Simulation summary

Within optB88-vdW, the trigonal ZrNbCAs(11-20) surface [#164] (8.4 Å thin film) is found to have a N(E) within ~0.2 eV of E_F of 0.365 states/eV per atom.
Within DFT-PBEsol, the tetragonal SrLa2Sn2(100) surface [#127] (13.5 Å thin film) is found to have a N(E) within ~0.2 eV of E_F of 0.878 states/eV per atom.
Within DFT (LDA), monoclinic AlGa2PAs2 [#12] (remark: doubtful: it includes the strain energy of another functional's geometry) is found to have an energy relative to the composition-weighted average of Al3PAs2 and Ga3PAs2 in their Immm forms of 11.00 meV/atom.
the tetragonal ordered GaAs0.8Sb0.2(100) surface [#82] (4.5 Å thin film) was studied in DFT-r2SCAN (remark: doubtful), where its work function Φ equals 4.7 eV.
TaMo2B2 [P4/mbm] was studied in DFT-r2SCAN, where its N(E) within ~0.4 eV of E_F equals 0.429 states/eV per atom.
Within DFT-r2SCAN, the (11-20) surface of ScTiSnN [P63mc] (7.9 Å film) is found to have a surface formation energy of 1.5 J/m2.
Within DFT-r2SCAN, the trigonal Hg2NbF6(10-10) surface [#162] (17.3 Å thin film) is found to have an average nearest-neighbor distance ⟨d_NN⟩ of 2.098 angstrom, an extent of the slab's atomic coordinates along the surface normal of 15.97 angstrom and a shortest interatomic distance d_min of 1.902 angstrom.
the tetragonal Rh5NiAl4(110) surface [#123] (4.2 Å thin film) was studied in DFT-r2SCAN, where its surface formation energy equals 2.2 J/m2.
Within DFT-HSE06, hexagonal YNi3Si2 [#194] (remark: doubtful: it includes the strain energy of another functional's geometry) is found to have a formation energy of -0.8 eV per atom.
Within DFT-HSE06, tetragonal PbSnSe2 [#129] (remark: doubtful: the k-points may have missed a band edge, or a crossing of bands) is found to have a theoretical smallest direct gap of 0.167 eV.
orthorhombic ordered Hg0.4Zn0.6S [#44] was studied in PET-OMat-S (machine-learned potential), where its G_Hill equals 24.40 GPa, its Young's modulus E in the Hill approximation equals 64.32 GPa, its VRH Poisson's ratio equals 0.318, its isotropic aggregate V_P equals 4.060 km s⁻¹, its transverse sound velocity v_t of the polycrystalline aggregate equals 2.096 km s⁻¹ and its Debye temperature from elastic constants equals 246.9 K.
Hg replacing Ag (10-fold site) in monoclinic SrAgO2 [#12] (1 of 6 replaced) was studied in optB88-vdW (remark: doubtful: it includes the strain energy of another functional's geometry), where its substitution energy equals -0.4 eV.